Calculated properties

Q: What does transition-state theory on r²SCAN+rVV10 give for bis(ethylcyclopentadienyl)ruthenium adsorbed on a full inhibitor layer of aniline (bound by aniline + OH* → C6H6N* + H2O; 2.3 per nm²), less one molecule per cell, on hydroxylated m-ZrO2(-111) with 4.5 × 10¹⁴ bridging OH/cm² (surface cell area 1.33 nm², p = 10 Pa) (remark: not checked against measurements; with estimated vibrations)?
A: The log10(equilibrium coverage) of the molecularly adsorbed species at 250 °C, as a fraction of sites and with reactions neglected is -3.7.

Q: What does r²SCAN+SOC give for orthorhombic yttrium rhenium carbide Y2ReC2 in #62 (r2SCAN cell and atomic positions, with c > a > b)?
A: The product of bulk resistivity and electron mean free path for current along a, with constant mean free path is 22.2 ×10⁻¹⁶ Ω m², the b-axis ρ₀λ figure of merit in the constant-mean-free-path approximation is 30.5 ×10⁻¹⁶ Ω m², the resistivity–mean free path product for transport along c, constant-λ approximation is 36.4 ×10⁻¹⁶ Ω m² and the resistivity scaling figure of merit ρλ (constant-λ approximation, from orientation-averaged σ) is 28.5 ×10⁻¹⁶ Ω m².

Task: estimate the scalar-relativistic PBE0 result for an isolated pair of neutral Be and Mg atoms (lowest electronic state found, relative to the separate atoms) (remark: not checked against measurements).
Answer: V(r = 0.25 Å) 782.9 eV, V(r = 0.3 Å) 559.3 eV, V(r = 0.35 Å) 414.2 eV, V(r = 0.4 Å) 308.0 eV, V(r = 0.45 Å) 230.3 eV and V(r = 0.5 Å) 173.5 eV

Task: estimate the r²SCAN+rVV10 result for the reaction Si-O + HF → Si-F + H-O of one molecule with one Si-O bond in methylated silica glass (SiCOH) with three Si atoms per methyl group (simulation cell Si30C10O55H30) (one bond selected for low ETS, r = 1.63 Å, CN(attacked Si) = 4 O, CN(leaving O) = 2 Si, θ(Si–O–Si) = 127°) (remark: barely checked against measurements; the glass is a bond-switching model; probably about 0.2 eV too low, to judge by coupled cluster on molecules).
Answer: energy of the transition state with respect to the separated reactants (free molecule and glass) 0.58 eV and Ea (from the molecule's lowest state next to the bond) 1.13 eV

Q: What does a mean-field microkinetic model on r²SCAN+rVV10//rev-vdW-DF2 (worse than guessing on published processes) give for thermal ALD of NiAl on Al/Ni-terminated NiAl(110) from Ni(CO)4, then Al(CH3)3, then H2 (doses: 10 Pa for 2 s then 100 Pa for 10 s then 100 Pa for 10 s, with 5 s purges) (remark: this model missed its lab check; growth from the precursor alone may be false; the model has no sink for the precursor's carbon, so any that stays limits growth; unlimited, CVD-like growth from an endless supply of gas, off the film's composition, with solid C favoured; the precursor alone deposits more if its residues can form a compound)?
A: The net areal density of Al atoms added per cycle at 300 °C is 5.4 atoms/nm² and the net areal density of Ni atoms added per cycle at 300 °C is 8000 atoms/nm².

Q: What does GGA-PBEsol give for HfO2 in the antipolar Pbca structure with a cation-site Sn doping level of 3.12% (zero pressure, one Hf31SnO64 SQS) (remark: not checked against measurements)?
A: The shortest cell edge in the pseudocubic setting is 4.992 Å, the pseudocubic lattice parameter bpc, with apc ≤ bpc ≤ cpc is 5.047 Å and the longest pseudocubic lattice constant is 5.218 Å.

Q: What does r²SCAN give for a Zn atom (bonded to 4 O at 1.92 to 2.13 Å) in amorphous In-Zn oxide (In:Zn = 1:2) (defect-free, quenched sample 2) (remark: such values missed their lab check; a learned potential made the glass)?
A: The zinc-67 quadrupolar coupling C_Q is 40.6 MHz and the quadrupole asymmetry parameter η is 0.58.

Task: estimate the GGA-PBEsol result for β′-AgZn (geometry optimized at the r²SCAN level).
Answer: ballistic conductance per unit area across the (001) plane 0.925 ×10¹⁵ S/m², ballistic conductance per unit area across the (110) plane 0.902 ×10¹⁵ S/m² and ballistic conductance per unit area across the (111) plane 0.955 ×10¹⁵ S/m²

Task: estimate the PBEsol on r²SCAN+rVV10 geometries result for an unsupported (112) nanosheet comprising 8 cationic layers of t-Hf0.5Zr0.5O2 (P42/nmc) (orientation given in the axes of a 3.6 × 3.6 × 5.2 Å cell, Hf planes alternating with Zr planes, 5 H2O per surface, in-plane cell area 37 Å²) (remark: not checked against measurements; the film left that phase as it relaxed, and what it became depends on the search; some molecules are loosely bound and turn easily; sensitive to the arrangement of H).
Answer: abs(E_vac(top face) − E_vac(bottom face)) 0.01 eV

Q: What does RPBE//r²SCAN+rVV10 give for H2O adsorbed on a full inhibitor layer of butanethiol (bound by BuSH → C4H9S* + ½ H2; 5.7 per nm²) on pristine Ru(0001) (slab cell with a surface area of 1.57 nm²) (remark: r2SCAN+rVV10 missed its lab check on layers' densities and losses)?
A: The adsorption energy of the intact molecule, negative when bound is 0.88 eV.

Task: estimate the GGA-PBEsol result for a stack of amorphous HfO2 and amorphous SiO2 between TiN(001) electrodes with 1.7 more O per nm² (remark: one small model of the interface).
Answer: Bader electrons gained by the electrode per unit interface area -2.23 per nm²

Q: What does optB88-vdW//rev-vdW-DF2 give for the reaction PH* → H* + P* on Co(0001) (remark: not checked against measurements)?
A: The ΔEr (each adsorbed species calculated separately) is -0.55 eV.

Task: estimate the ωB97M-V//PBE0-D3(BJ) result for the gas-phase reaction Hf(OiPr)4 + H2S → Hf(OiPr)3(SH) + iPrOH (remark: not checked against measurements).
Answer: ΔH_rxn at 298 K 35.9 kJ mol⁻¹, ΔG (298 K, 1 bar) 26 kJ mol⁻¹, ΔG (500 K, 1 bar) 18 kJ mol⁻¹ and ΔG (700 K, 1 bar) 9 kJ mol⁻¹

Task: estimate the r²SCAN+rVV10 result for the reaction Ca-O + H2O → Ca-OH + H-O of one molecule with one Ca-O bond in CaMgSi2O6 with an amorphous structure (at one 2.45 Å bond picked for a low transition state and for a low product, with the attacked Ca bonded to 5 O, and the leaving O to 1 Si, 1 Mg and 1 Ca at angles of 98° and 137° to the bond, in the product) (remark: a learned potential made the glass; other bonds change too).
Answer: d(Ca–O) between the attacked and leaving atoms 3.27 Å, distance of the molecule's oxygen atom from the attacked calcium atom 2.24 Å, distance between the O of the molecule and the transferred H 3.03 Å and interatomic distance between the departing O and the migrating H 0.98 Å

Task: estimate the ωB97M-V//r²SCAN+rVV10 result for the reaction Hf* + 4 F* + 2 HCl(g) → Hf vacancy + HfF2Cl2(g) + 2 HF(g) at a top Hf atom (originally bonded to 6 F) on amorphous-state HfF4 (A = 1.39 nm² per surface cell) (remark: r2SCAN+rVV10 missed its lab check on which materials etch; one site of one small amorphous model).
Answer: overall reaction energy, normalized per atom removed 3.42 eV

Q: What does transition-state theory on ωB97M-V//r²SCAN+rVV10 give for tricarbonyl(trimethylenemethane)ruthenium adsorbed on OH-terminated amorphous HfO2 (6.7 OH nm⁻²) (slab cell with a surface area of 1.19 nm²) (remark: not checked against measurements; one patch of a glass that a learned potential made)?
A: The kB T² d ln k_des/dT for molecular desorption at 250 °C is 0.82 eV, the log10 of the molecular desorption rate constant in s⁻¹ at 150 °C is 7.2, the log10 of the molecular desorption rate constant in s⁻¹ at 250 °C is 9.1, the log10 of the molecular desorption rate constant in s⁻¹ at 350 °C is 10.3 and the log10 of the molecular desorption rate constant in s⁻¹ at 450 °C is 11.2.

Q: What does r²SCAN + T-matrix and Boltzmann transport give for Sb on Ga's site in ZnInGaO4 in R3m (ordered model, charge +2, no free-carrier scattering, 1e20 defects/cm³) (remark: this method missed its lab check on dopants that give free carriers; the real, disordered material conducts heat much less well)?
A: The average phonon-defect relaxation rate 1/τ at 0.5 THz, mass mismatch only is 0.0032 ns⁻¹, the average phonon-defect relaxation rate 1/τ at 1 THz, mass mismatch only is 0.053 ns⁻¹, the average phonon-defect relaxation rate 1/τ at 1.5 THz, mass mismatch only is 0.31 ns⁻¹, the average phonon-defect relaxation rate 1/τ at 2 THz, mass mismatch only is 1.1 ns⁻¹, the average phonon-defect relaxation rate 1/τ at 3 THz, mass mismatch only is 2.4 ns⁻¹ and the average phonon-defect relaxation rate 1/τ at 4 THz, mass mismatch only is 23 ns⁻¹.

Task: estimate the rev-vdW-DF2 result for the step H2O* + Cl* → HCl* + OH* on Rh(111) with a preadsorbed Cl coverage of 6.0 nm⁻² (lateral cell area: 1.01 nm²) (remark: this method missed its lab check on clean surfaces' barriers; the barrier may be too high, as the path starts above the reactants' lowest state; the clean surface's value is doubtful).
Answer: TS energy shift, covered minus clean surface, gas-referenced 0.42 eV

Q: What does r²SCAN give for H_i in a-Ga-Zn-O (Ga:Zn = 1:5) (q = +1, O–H group with O–Zn = 2.01, 2.01, 2.04 Å and H···O = 1.9 Å to the next O) (remark: a learned potential made the glass; this method's wavenumbers just missed their lab check)?
A: The harmonic O–H stretch wavenumber is 3485 cm⁻¹, the O–H distance is 0.977 Å and the net charge on H by Bader partitioning is 0.60 e.

Task: estimate the GGA-PBEsol result for the perovskite phase of CaZrO3 (single-domain P21/c phase at 0 K, (111) thin film with +2% in-plane biaxial strain, axes apc ≤ bpc ≤ cpc, strain held fixed) (remark: not checked against measurements).
Answer: relative permittivity normal to the film between −1 and +1 MV/cm 47.0, electric-field-induced polarisation normal to the film plane at 1 MV/cm 4.07 μC/cm² and dielectric energy storage density under a field of 1 MV/cm perpendicular to the film 2.01 J/cm³

Q: What does CCSD(T) with measured sublimation enthalpies and rev-vdW-DF2's formation energy of the solid give for the reaction Ti(N(CH3)2)2Cl2(g) + 13 AlH(CH3)2(g) → Al3Ti(s) + 2 Al(N(CH3)2)(CH3)2(g) + 6 Al(CH3)3(g) + 2 Al(CH3)2Cl(g) + 13/2 H2(g)?
A: The change in enthalpy on reaction, ΔH, at 298 K is -7.09 eV.

Q: What does transition-state theory on PBE0-D3(BJ) give for the gas-phase reaction Sn(hmds)2 + NH3 → Sn(NH2)(hmds) + SiMe3(NHSiMe3) (hmds: bis(trimethylsilyl)amido) (remark: not checked against measurements; the saddle lies below the separated products; the barrier from the reactants' complex may be much higher)?
A: The log10 of the pseudo-first-order rate constant in s⁻¹ at 100 Pa of co-reactant and 200 °C is 1.5, the log10 of the pseudo-first-order rate constant in s⁻¹ at 100 Pa of co-reactant and 300 °C is 1.6 and the log10 of the pseudo-first-order rate constant in s⁻¹ at 100 Pa of co-reactant and 400 °C is 1.7.

Q: What does transition-state theory with Eckart tunneling on ωB97M-V//ωB97X-D3(BJ) give for the gas-phase insertion SnCl4 + SiCl2 → Sn(SiCl3)Cl3 (remark: this method missed its lab check on rates; overstated, as the saddle lies below the reactants; may be far slower at low pressure)?
A: The base-10 logarithm of the high-pressure-limit probability of reaction per collision at 100 °C is -5.6, the base-10 logarithm of the high-pressure-limit probability of reaction per collision at 200 °C is -5.5, the base-10 logarithm of the high-pressure-limit probability of reaction per collision at 300 °C is -5.5 and the base-10 logarithm of the high-pressure-limit probability of reaction per collision at 400 °C is -5.5.

Q: What does HSE give for a defect pair of C at the Si position and the N vacancy in β-silicon nitride (charge -2, spin 1/2, on the N site with 3 Si at a mean 1.74 Å, about C1 symmetry, nucleus: N with 2 Si at 1.62 Å, 2.71 Å from the atom with the most spin)?
A: The PAW-sphere p spin population of the atom is 0.010 electrons.